Calculated properties

When Pt(111)/tetragonal zirconia-structured HfO2(001) is calculated with r2SCAN+rVV10 with HSE06 band edges, the barrier height ΦBn is 2.58 eV. In the lab, Pt on HfO2 shows a Schottky barrier for electrons of 3.3 eV (film, from band gap minus valence band offset, XPS).
We ran r2SCAN+rVV10 on Fm-3m NiSi2(111) on P63/m Sr3GaN3(0001) (remark: this method failed a lab check: work of separation) and found that its ideal work of separation is 2.02 J/m2.
When P42/mnm MgSb2O6(101) covered by P63/mmc Nb2GaC(0001) is calculated with r2SCAN+rVV10 with HSE06 band edges (remark: this method failed a lab check: a barrier's change between two metals on one substrate), the barrier height ΦBn is 0.0263 eV and the barrier height ΦBp is 3.25 eV.
We ran r2SCAN+rVV10 on Pbcn Mo2C(010) on C2/c Ta2O5(110) and found that its shortest interatomic distance across the interface is 2.07 Å and its interface dipole is 0.643 eV.
When P42/mnm MgF2(110) deposited on P3121 BaZnO2(10-10) is calculated with r2SCAN+rVV10 with HSE06 band edges, the valence-band offset (MgF2 minus BaZnO2) is -3.52 eV and the conduction-band offset (MgF2 minus BaZnO2) is 2.13 eV.
When 4H SiC(10-10) on R-3m KLaTe2(10-14) is calculated with r2SCAN+rVV10, the ideal work of separation is 1.09 J/m2, the shortest interatomic distance across the interface is 2.59 Å and the interface dipole is 0.608 eV.
When F-43m BP(110) covered by I41md TaAs(001) is calculated with r2SCAN+rVV10 with HSE06 band edges (remark: this method failed a lab check: a barrier's change between two metals on one substrate), the barrier height ΦBn is 1.21 eV and the barrier height ΦBp is 0.736 eV.
When Fm-3m ErAs(100) on P42/mnm V8N(100) is calculated with r2SCAN+rVV10, the ideal work of separation is 2.88 J/m2, the shortest interatomic distance across the interface is 2.50 Å and the work function of ErAs minus that of V8N is -0.757 eV.